DFT results

Ag9Cu (Pmmm), (110) surface, 6.9 Å film; DFT-PBEsol; surface energy: 1.03 J/m²
D022 niobium trialuminide, tantalum substitutional on aluminum (site 2 of 2), 1/27 substitution; DFT-r2SCAN; substitution energy: 2.05 eV
rhombohedral Ca4Au2Ge (R-3m), (10-11) slab, film 8.6 angstroms in thickness; DFT-HSE06; theoretical band gap: 0.00 eV
Y4Ru2Ag, (0001)-oriented film, with a thickness of about 8 Å, orientation given in the ordered crystal's own axes; DFT-PBEsol; work function: 2.66 eV
triclinic WReS4 (P-1), 2D slab, layer count 1; HSE06+D3(BJ) (remark: doubtful: it includes the strain energy of another functional's geometry); formation energy: -0.61 eV per atom
MgSnSb2 (I-42d), In substituting for Mg, 1 in 10; OFR2 (remark: doubtful: it includes the strain energy of another functional's geometry); substitution energy: 0.64 eV
tetragonal Nb5Pd4Au (P4/mmm), (110) slab, film 7.9 angstroms in thickness; DFT-r2SCAN; work function: 4.24 eV
CdZn3Te4 (R3m), (11-20) surface, 8.7 Å film; PET-OMat-S (machine-learned potential); surface energy: 0.20 J/m²